Co replacing Zn in ilmenite-type ZnSnO₃ (sublattice concentration 1/8) was studied in HSE (remark: doubtful: it includes the strain energy of another functional's geometry), where its energy of substitution equals -0.15 eV.

The (110) surface plane of Cu1 Ta1 (P4/nmm, No. 129) (slab thickness = 7.9 Å) was studied in HSE (remark: doubtful: it includes the strain energy of another functional's geometry), where its surface energy equals 2.21 J/m2.

The (100) surface plane of Ag2 Pt1 Y1 (I4/mmm, No. 139) (slab thickness = 8.0 Å) was studied in r²SCAN, where its density of states within about 0.2 eV of the Fermi energy equals 0.481 states/eV per atom.

The (10-11) surface plane of Ca5 Pb3 (P6₃/mcm, No. 193) (slab thickness = 10.4 Å) was studied in r²SCAN, where its EA equals 2.77 eV.

Within HSE, a neutral Ni-on-Si antisite defect (9-fold site) in Hf2 Ni4 Si4 Zr1 (C2/m, No. 12) (supercell of 33 atoms) is found to have a density of states within about 0.4 eV of the Fermi energy of 0.345 states/eV per atom.

Within r²SCAN, Ba2Sr2Au2O (I4/mmm) is found to have an enthalpy of formation of -1.19 eV per atom.

Within HSE, Au replacing Rh (site 2 of 3) in Ca2 Rh3 Ru1 Si4 (P-4m2, No. 115) (sublattice concentration 1/12) is found to have an energy of substitution of 2.25 eV.

The (110) surface plane of Fe1 Mo1 Ta2 (Fm-3m, No. 225) (slab thickness = 4.4 Å) was studied in r²SCAN, where its surface energy equals 2.79 J/m2.

A neutral missing Cu atom (site 1 of 3) in eta2-AlCu (supercell of 30 atoms) was studied in rev-vdW-DF2, where its density of states within about 0.4 eV of the Fermi energy equals 0.208 states/eV per atom.

InGaAl8As8Sb2 (Pm) was studied in r²SCAN, where its m_e* equals 0.12 m0.

A neutral missing Te atom (site 4 of 4) in Mo4 S1 Se3 Te4 (P1, No. 1) (supercell of 24 atoms) was studied in r2SCAN+rVV10, where its average outward relaxation of the first-neighbor shell around the defect equals -0.085 Å and its maximum atomic displacement in the host lattice equals 0.168 Å.

Within r²SCAN, Ge substituting for As in GaAl3P2As2 (Amm2) (1 in 8) is found to have a cell length a of 3.912 Å, a b-axis length of 7.884 Å, a lattice parameter c of 11.24 Å, an average distance from the dopant site to its 4 nearest neighbors of 2.451 Å and a relative change in volume per atom of 0.289 %.

In1 Ti5 (Cmmm, No. 65) was studied in r²SCAN, where its enthalpy of formation equals -0.11 eV per atom.

Cd replacing In (6-fold site) in In1 Se1 (Pmmn, No. 59) (sublattice concentration 1/12) was studied in r²SCAN, where its energy of substitution equals 0.06 eV.

Within r²SCAN, a (110) slab of Ir1 Ta1 Ti2 (slab thickness of about 9 Å) is found to have a density of states within about 0.2 eV of the Fermi energy of 0.845 states/eV per atom.

Within r2SCAN+D3(BJ), I replacing Se (3-fold site) in Ga5 P3 Se3 (Pm, No. 6) (sublattice concentration 1/9) (remark: doubtful) is found to have an energy of substitution of 1.82 eV.